Task: estimate the r2SCAN+rVV10 result for substitutional Re on the Ge site in cristobalite-like GeSe2 in I-42d (remark: this charge state isn't settled).
Answer: Bader charge of the Re atom (defect charge +2) 0.98 e, Bader charge of the Re atom (defect charge +1) 0.92 e, Bader charge of the Re atom (defect charge 0) 0.87 e, Bader charge of the Re atom (defect charge -2) 0.87 e and Bader charge of the Re atom (defect charge -3) 0.81 e